{"formula": "amorphous indium gallium zinc oxide with an atomic ratio of In:Ga:Zn = 2:1:1", "case": "In atom (bonded to 5 O; 3.18 Å from the defect) at interstitial H (charge +1; as a hydroxyl; nearest metals Zn at 2.3 Å, In at 2.6 Å, In at 2.7 Å, In at 2.9 Å and In at 2.9 Å)", "xc": "LAK on r²SCAN geometries", "remark": "such values missed their lab check, which had only other elements; a learned potential made the glass", "¹¹⁵In quadrupolar coupling constant C_Q [MHz]": 205}
{"formula": "complex of one oxygen vacancy and 2 fluorine atoms near the a-Al2O3/a-InGaZn4O7 interface", "case": "0.2 Å into the amorphous Al2O3 from interface 1", "xc": "HISS", "remark": "one site in one model; a nearby site is lower; a lower state of another sort isn't counted; not checked against measurements", "binding energy against dissociation into 2 free F atoms (positive = bound), with charge +1 conserved [eV]": 8.25}